| crystal | space group | system | method | remark | result |
|---|---|---|---|---|---|
| BaRhAl2 | R-3m | - | DFT (PBEsol) | - | resistivity times mean free path, ρλ (along c) 34.24 10⁻¹⁶ Ω m²; Poisson's ratio (Hill average) 0.282; longitudinal speed of sound in a polycrystal 4.457 km/s; transverse speed of sound in a polycrystal 2.455 km/s; elastic Debye temperature 283.0 K |
| ScZr2Al | P4/mmm | - | r2SCAN meta-GGA | - | resistivity times mean free path, ρλ (along c) 14.29 10⁻¹⁶ Ω m² |
| Cu₃Rh₂Pt intermetallic | No. 156 | - | r2SCAN meta-GGA | - | resistivity times mean free path, ρλ (along c) 10.51 10⁻¹⁶ Ω m² |
| SrGe₃Si | No. 107 | - | r2SCAN meta-GGA | doubtful: two programs disagree under PBEsol | resistivity times mean free path, ρλ (along c) 57.35 10⁻¹⁶ Ω m² |
| Ca₄PdZn intermetallic | No. 123 | - | r2SCAN meta-GGA | - | resistivity times mean free path, ρλ (along c) 16.92 10⁻¹⁶ Ω m² |
| calcium zinc tin nitride (Ca₂ZnSnN) | No. 123 | fixed Ca₂MgSnN cell | r2SCAN meta-GGA | - | resistivity times mean free path, ρλ (along c) 11.30 10⁻¹⁶ Ω m² |
| Nb₂Pt intermetallic | No. 140 | - | r2SCAN meta-GGA | - | resistivity times mean free path, ρλ (along c) 12.21 10⁻¹⁶ Ω m² |
| strontium copper indium silicide (Sr₂Cu₂InSi) | No. 99 | fixed Sr₂Ir₂InSi cell | r2SCAN meta-GGA | - | resistivity times mean free path, ρλ (along c) 57.59 10⁻¹⁶ Ω m² |
| YAu₂Al₂ intermetallic | No. 139 | - | r2SCAN meta-GGA | - | resistivity times mean free path, ρλ (along c) 13.53 10⁻¹⁶ Ω m² |
| Mg₄RhNi intermetallic | No. 97 | - | DFT (PBEsol) | - | resistivity times mean free path, ρλ (along c) 17.08 10⁻¹⁶ Ω m²; Poisson's ratio (Hill average) 0.296; longitudinal speed of sound in a polycrystal 5.199 km/s; transverse speed of sound in a polycrystal 2.801 km/s; elastic Debye temperature 358.6 K |
| Ta2Ge | I4/mcm | - | r2SCAN meta-GGA | - | resistivity times mean free path, ρλ (along c) 10.66 10⁻¹⁶ Ω m² |
| Au₂ZnGa₂ intermetallic | No. 164 | - | DFT (PBEsol) | - | resistivity times mean free path, ρλ (along c) 12.04 10⁻¹⁶ Ω m² |
| yttrium silver phosphide (YAg₃P) | No. 99 | - | r2SCAN meta-GGA | - | resistivity times mean free path, ρλ (along c) 19.43 10⁻¹⁶ Ω m² |
| CaIrSn₃ intermetallic | No. 107 | - | r2SCAN meta-GGA | - | resistivity times mean free path, ρλ (along c) 16.33 10⁻¹⁶ Ω m² |
| Ti₃MoRh₂ intermetallic | No. 123 | fixed Ti₃MoCu₂ cell | DFT (PBEsol) | - | resistivity times mean free path, ρλ (along c) 17.38 10⁻¹⁶ Ω m² |
| indium copper oxide (InCu₃O₂) | No. 166 | at p = 5 GPa | r2SCAN meta-GGA | - | resistivity times mean free path, ρλ (along c) 119.5 10⁻¹⁶ Ω m² |
| ScHfZnGa intermetallic | No. 99 | - | r2SCAN meta-GGA | - | resistivity times mean free path, ρλ (along c) 39.42 10⁻¹⁶ Ω m² |
| BaMgPd₂Zn intermetallic | No. 119 | - | DFT (PBEsol) | - | resistivity times mean free path, ρλ (along c) 30.31 10⁻¹⁶ Ω m² |
| Zr₄Mo intermetallic | No. 87 | - | r2SCAN meta-GGA | - | resistivity times mean free path, ρλ (along c) 8.921 10⁻¹⁶ Ω m² |
| BaZn2GeAl | I4mm | on the lattice of BaZn2GeSi | DFT (PBEsol) | - | resistivity times mean free path, ρλ (along c) 15.61 10⁻¹⁶ Ω m² |
| vanadium tantalum silicide (VTaSi) | No. 129 | fixed HfTaSi cell | r2SCAN meta-GGA | - | resistivity times mean free path, ρλ (along c) 21.46 10⁻¹⁶ Ω m² |
| zinc lanthanum nitride (ZnLa₂N₂) | No. 139 | - | r2SCAN meta-GGA | - | resistivity times mean free path, ρλ (along c) 12.34 10⁻¹⁶ Ω m² |
| Au₅Cu intermetallic | No. 189 | - | r2SCAN meta-GGA | - | resistivity times mean free path, ρλ (along c) 9.402 10⁻¹⁶ Ω m² |
| NbTaMo4 | P3m1 | - | r2SCAN meta-GGA | - | resistivity times mean free path, ρλ (along c) 9.381 10⁻¹⁶ Ω m² |